DD-r2SCAN predicts that a vacancy of In next to a vacancy of O in InGaZnO4 (space group P2/m) (with its cations ordered, on the In site with 6 O neighbours at a mean 2.19 Å and the O site with 3 In + 1 Zn neighbours at a mean 2.12 Å, net spin 1 μB at charge 0 and 0 μB at charge -1) (remark: such values missed their lab check) has a PL FWHM (0 K, electron capture, initial charge 0) of 0.52 eV and a spectral width of the emission at T = 0 K (h⁺ capture, initial q = -1) of 0.48 eV.

transition-state theory on ωB97M-V//r2SCAN+rVV10 gives (1,3-cyclohexadiene)(p-cymene)ruthenium adsorbed on methylated amorphous SiO2 with 2.8 × 10¹⁴ Si-CH3/cm² and 1.4 × 10¹⁴ OH/cm² (SiOCH model) (lateral cell area 1.45 nm², under 10 Pa of gas) (remark: not checked against measurements; one patch of a glass that a learned potential made; the slab may have a lower form) a log10 θ_eq of the intact molecule at 250 °C, neglecting reactions of -5.7.

r2SCAN ΔSCF on r2SCAN+rVV10 geometries gives an I atom (bonded to Hf of the surface; accepting an H bond from O) of reacted HI (split into I (on Hf) and H (on O)) on hydroxylated monoclinic HfO2(-111) surface (2.3 terminal OH/nm², 2.3 bridging OH/nm²) (θ = 0.76 nm⁻²) (remark: its lab check passed, but had no case like this; other products may be lower) an I 3d5/2 binding energy (referenced to the vacuum level of the adsorbate-free surface, calibrated to one measured line) of 623.63 eV.